Calculated properties

Within hybrid DFT (HSE06), TiPd2Sb (space group P4/mmm) is found to have a density of electronic states g(E) within roughly 0.2 eV on either side of the Fermi level of 0.371 states/eV per atom, an average Fermi velocity of 4.353 10⁵ m/s, a G<sub>VRH</sub> of 53.52 GPa, a VRH-averaged elastic modulus E of 144.4 GPa, a second-order elastic constant C<sub>11</sub> of 216.9 GPa and a second-order elastic constant C<sub>12</sub> of 146.0 GPa.

cubic Ba1 Mg1 Sr1 (space group No. 216) (lattice fixed to that of BaSrIn) was studied in rSCAN, where its density of electronic states g(E) within roughly 0.2 eV on either side of the Fermi level equals 1.539 states/eV per atom and its average Fermi velocity equals 2.722 10⁵ m/s.

cubic Lu1 Ni1 (space group No. 221) (lattice fixed to that of ScNi) was studied in DFT (LDA), where its density of electronic states g(E) within roughly 0.2 eV on either side of the Fermi level equals 0.553 states/eV per atom, its average Fermi velocity equals 6.961 10⁵ m/s and its largest local spin magnetic moment μ<sub>spin</sub> equals 0.000 μ_B.

Within DFT (r2SCAN), monoclinic O2 Ru2 S4 Sr1 (space group No. 5) (biaxial ε<sub>∥</sub> = +1%, (001) plane) is found to have a density of electronic states g(E) within roughly 0.2 eV on either side of the Fermi level of 0.463 states/eV per atom, an E<sub>strain</sub> of 1.945 meV/atom and a ⟨σ<sub>∥</sub>⟩ (tension positive) of 1.683 GPa.

IrRh (space group P-6m2) was studied in hybrid DFT (HSE06), where its density of electronic states g(E) within roughly 0.2 eV on either side of the Fermi level equals 1.003 states/eV per atom and its average Fermi velocity equals 6.320 10⁵ m/s.

Within rev-vdW-DF2, VTaC2 (space group R-3m) (on the lattice of HfTaC2) is found to have a density of electronic states g(E) within roughly 0.2 eV on either side of the Fermi level of 0.506 states/eV per atom and an average Fermi velocity of 4.043 10⁵ m/s.

Within DFT (r2SCAN), rhombohedral Al1 V1 (space group No. 166) is found to have a density of electronic states g(E) within roughly 0.2 eV on either side of the Fermi level of 0.829 states/eV per atom, an average Fermi velocity of 3.328 10⁵ m/s and a total energy with respect to the Cmmm structure of 193.0 meV/atom.

Within hybrid DFT (HSE06), cubic Rh3 Ru1 (space group No. 221) (lattice fixed to that of Rh<sub>3</sub>Co) is found to have a density of electronic states g(E) within roughly 0.2 eV on either side of the Fermi level of 0.863 states/eV per atom and an average Fermi velocity of 6.545 10⁵ m/s.

Within DFT-PBEsol, TiV2CN2 (space group P3m1) (on the lattice of TiW2CN2) is found to have a density of electronic states g(E) within roughly 0.2 eV on either side of the Fermi level of 0.721 states/eV per atom, a spin polarization near E<sub>F</sub> of -0.03 % and a largest local spin magnetic moment μ<sub>spin</sub> of 0.422 μ_B.

tetragonal F1 H3 Tl4 (space group No. 139) (lattice fixed to that of K<sub>4</sub>H<sub>3</sub>F) was studied in DFT (r2SCAN), where its density of electronic states g(E) within roughly 0.2 eV on either side of the Fermi level equals 0.124 states/eV per atom.

hexagonal N1 W2 (space group No. 194) (biaxial ε<sub>∥</sub> = +0.8%, (0001) plane) was studied in OFR2, where its density of electronic states g(E) within roughly 0.2 eV on either side of the Fermi level equals 0.652 states/eV per atom, its E<sub>strain</sub> equals 3.334 meV/atom and its ⟨σ<sub>∥</sub>⟩ (tension positive) equals 5.710 GPa.

Within DFT-PBEsol, tetragonal Hf3 Ni1 (space group No. 123) is found to have a density of electronic states g(E) within roughly 0.2 eV on either side of the Fermi level of 0.888 states/eV per atom, an average Fermi velocity of 3.153 10⁵ m/s, a G<sub>VRH</sub> of 58.30 GPa, a VRH-averaged elastic modulus E of 152.4 GPa, a second-order elastic constant C<sub>11</sub> of 226.6 GPa and a second-order elastic constant C<sub>12</sub> of 77.27 GPa.

Within DFT-PBEsol, orthorhombic Au4 Ca1 La1 (space group No. 44) is found to have a density of electronic states g(E) within roughly 0.2 eV on either side of the Fermi level of 0.535 states/eV per atom, a G<sub>VRH</sub> of 16.69 GPa, a VRH-averaged elastic modulus E of 47.08 GPa, a Poisson's ratio ν<sub>H</sub> in the Hill approximation of 0.410, a speed of sound (longitudinal, polycrystalline) of 3.030 km s⁻¹ and an aggregate shear-wave velocity V<sub>S</sub> of 1.182 km s⁻¹.

Within r2SCAN-L, orthorhombic C1 N3 Zr4 (space group No. 47) is found to have a density of electronic states g(E) within roughly 0.2 eV on either side of the Fermi level of 0.328 states/eV per atom.

Within DFT (LDA), monoclinic O5 Os2 (space group No. 12) is found to have a density of electronic states g(E) within roughly 0.2 eV on either side of the Fermi level of 0.344 states/eV per atom.

Within rVV10, trigonal Hf1 Pt1 Se3 Te1 (space group No. 156) is found to have a density of electronic states g(E) within roughly 0.2 eV on either side of the Fermi level of 0.173 states/eV per atom, a G<sub>VRH</sub> of 22.26 GPa, a VRH-averaged elastic modulus E of 55.79 GPa, a second-order elastic constant C<sub>11</sub> of 113.0 GPa, a second-order elastic constant C<sub>12</sub> of 31.89 GPa and a second-order elastic constant C<sub>13</sub> of 17.80 GPa.

orthorhombic Nb1 Si2 Ta2 Zr1 (space group No. 42) (lattice fixed to that of HfZrTa<sub>2</sub>Si<sub>2</sub>) was studied in DFT (LDA), where its density of electronic states g(E) within roughly 0.2 eV on either side of the Fermi level equals 0.634 states/eV per atom.

cubic perovskite BaFeO<sub>3</sub> ((111)-plane biaxial strain: +2.4%, cell clamped out of plane) was studied in r2SCAN+SOC, where its density of electronic states g(E) within roughly 0.2 eV on either side of the Fermi level equals 0.175 states/eV per atom, its largest local spin magnetic moment μ<sub>spin</sub> equals 3.506 μ_B and its largest absolute orbital contribution to an atom's magnetic moment equals 0.015 μ_B.

tetragonal Cu1 Rh2 (space group No. 139) (lattice fixed to that of Au<sub>2</sub>Cu) was studied in DFT-PBEsol, where its density of electronic states g(E) within roughly 0.2 eV on either side of the Fermi level equals 1.695 states/eV per atom, its average Fermi velocity equals 2.540 10⁵ m/s, its direction-averaged ω<sub>p</sub> equals 4.981 eV, its basal-plane Drude plasma energy ħω_p equals 5.189 eV, its Drude plasma energy ħω_p along the c axis equals 4.537 eV and its direction-averaged ρλ equals 6.542 10⁻¹⁶ Ω m².

Within DFT-PBEsol, tetragonal Ag1 Cu2 Sb1 Te4 (space group No. 121) (under 4 GPa pressure) is found to have a density of electronic states g(E) within roughly 0.2 eV on either side of the Fermi level of 0.215 states/eV per atom.

tetragonal As1 La1 Pt1 (space group No. 109) (biaxial ε<sub>∥</sub> = -1.5%, (110) plane) was studied in DFT (r2SCAN), where its density of electronic states g(E) within roughly 0.2 eV on either side of the Fermi level equals 0.413 states/eV per atom, its E<sub>strain</sub> equals 6.117 meV/atom and its ⟨σ<sub>∥</sub>⟩ (tension positive) equals -2.934 GPa.

SnHg3Se2Te2 (space group Fmm2) was studied in rSCAN, where its density of electronic states g(E) within roughly 0.2 eV on either side of the Fermi level equals 0.322 states/eV per atom.

cubic Mo1 O6 Ra2 Y1 (space group No. 225) (biaxial ε<sub>∥</sub> = +1.5%, (001) plane) was studied in r2SCAN+rVV10, where its density of electronic states g(E) within roughly 0.2 eV on either side of the Fermi level equals 0.398 states/eV per atom, its E<sub>strain</sub> equals 6.601 meV/atom and its ⟨σ<sub>∥</sub>⟩ (tension positive) equals 4.482 GPa.

Within optB88-vdW, hexagonal Cu2 La1 Pt3 (space group No. 191) is found to have a density of electronic states g(E) within roughly 0.2 eV on either side of the Fermi level of 0.459 states/eV per atom.